DFT results

Formula; Space group; Case; Theory; Result
CdHg₃Te₄; R3m; at 1 GPa; PET-MAD-S 1.6 (machine-learned potential); volume 34.6 Å^3/atom
Pb₂TeBr₂; R3̄m; -; r²SCAN+rVV10+SOC; directionally averaged hole effective mass (harmonic mean) 0.421 mₑ